At the DFT (PBEsol) level, neutral interstitial Cu in Cd₂STe [Pmn2₁] (32-atom cell, from the pure elements) shows an E_form of 1.75 eV. According to HSE12s+SOC, the (100) facet of K₅AuCl₄ [C2/m] (12.9 Å film) has an electron affinity (EA) of 0.94 eV. According to r2SCAN meta-GGA, a (110) film of MgNbCo2 (about 9 Å thick) has a total magnetic moment per atom of 0.34 μ_B/atom. According to Stillinger-Weber (force field), Cd4ZnSeTe4 [R3m] has a frequency of the lowest Γ-point optical mode (negative values denote imaginary frequencies) of 30.35 cm^-1. According to HSEsol, P-site N in B1 InP (1 in 16) has a DOS near EF (about ±0.4 eV) of 0.297 states/eV per atom. According to DFT (PBEsol), Mn-site Cu in Ti₂MnFePt₂Ga₂ [P4̄m2] (1 in 4) has an energy of substitution of 0.06 eV. According to HSE06 hybrid DFT, the (001) facet of Ti₃CoSi₂ [Pnnm] (11.2 Å film) has a computed bandgap of 0.00 eV. According to r2SCAN meta-GGA, the (112̄0) facet of TaTi₂O₆ [P3̄1m] (5.0 Å film) has an electron affinity (EA) of 4.10 eV. At the r²SCAN+D3(BJ)-ATM level, a neutral Nb vacancy (site 4 of 4) in TiNb₁₅ [Pm3̄m] (32-atom cell) shows a DOS near EF (about ±0.4 eV) of 1.245 states/eV per atom. At the HSE06 hybrid DFT level, a neutral Pt vacancy (next to 6 Ca and 3 Sn) in CaPtSn [P31m] (27-atom cell) shows a DOS near EF (about ±0.4 eV) of 0.374 states/eV per atom. At the r2SCAN meta-GGA level, the (100) facet of Fe₂Co₃Ni₄ [C2/m] (10.0 Å film) shows a total magnetic moment per atom of 1.62 μ_B/atom. At the DFT (PBEsol) level, the (100) surface of CsNaTe [P4/nmm] (7.9 Å film) shows an electron affinity (EA) of 2.23 eV. According to r²SCAN+D3(BJ), FrYO2 [P63/mmc] has a computed bandgap of 3.21 eV. According to r2SCAN meta-GGA, Sc₂Te₃ [R3̄c] (remark: doubtful) has an electron effective mass m* of 0.75 m₀. According to r2SCAN meta-GGA, the (010) surface of Hf2CuGe2 [C2/m] (3.8 Å film) has a ⟨dNN⟩ of 2.552 Å, a geometric slab thickness excluding atomic radii of 2.568 Å and a shortest interatomic contact of 2.454 Å. At the r²SCAN+SOC level, Sc₃InC [R3̄m] (remark: doubtful: the average over energy may be far from the value at the Fermi level itself, and can even change the other way) shows a DOS near EF (about ±0.4 eV) of 0.208 states/eV per atom.